DFT results

Crystal  Space group  Case  Functional  Remark  a_iso(³⁵Cl) [MHz]  Anisotropic HFCC b for ³⁵Cl (A∥ = a_iso + 2b) [MHz]
4H-carborundum  #186  Cl_C–F_i, 4H polytype, charge +1, spin 1/2, on the hexagonal site of C, about C1 symmetry, nucleus: Cl with 4 Si at 2.06 to 2.55 Å and 1 F at 2.18 Å, part of the defect, 2.55 Å from the atom with the most spin  DD-PBE0 on HSE06 geometries  the isotropic part lacks core polarization  72.6  2.52
alpha-aluminium oxide  -  Ca_Al–Cl_O, charge +2, spin 1, about C1 symmetry, nucleus: Cl with 3 Al at 2.14 to 2.25 Å and 1 Ca at 2.50 Å, part of the defect, 6.03 Å from the atom with the most spin  r2SCAN on HSE06 geometries  the isotropic part lacks core polarization; in a test radical the isotropic part was over 25% off the all-electron value  1.02  1.23
monoclinic zirconium oxide  #14  Cl_O–La_Zr, charge +1, spin 1/2, on the O site with 3 Zr at a mean 2.09 Å, about C1 symmetry, nucleus: Cl with 2 O at 2.35 to 2.68 Å, 3 Zr at 2.49 to 2.97 Å and 1 La at 2.84 Å, part of the defect, 2.35 Å from the atom with the most spin  r2SCAN on HSE06 geometries  this charge is never the stable one; the isotropic part lacks core polarization; in a test radical the isotropic part was over 25% off the all-electron value  69.9  29.5